AlCuIrPd (F-43m, cubic), +1% uniaxial strain along [110]
functional: hybrid DFT (HSE06)
density of states within about 0.2 eV of the Fermi level: 0.270 states/eV per atom
mean Fermi velocity: 7.402 10⁵ m/s
energy relative to the unstrained cell: 0.997 meV/atom
uniaxial stress, positive in tension: 2.298 GPa

NbPd4 (I4/m, tetragonal), -1.5% biaxial strain in the (001) plane, other dimensions held
functional: LAK
density of states within about 0.2 eV of the Fermi level: 0.661 states/eV per atom

L10 AuCu, -2.4% uniaxial strain along [001], other dimensions held
functional: revTPSS
density of states within about 0.2 eV of the Fermi level: 0.286 states/eV per atom

CN2Zr4 (I-4m2, tetragonal), on the lattice of Nb4CN2
functional: HSEsol
density of states within about 0.2 eV of the Fermi level: 0.500 states/eV per atom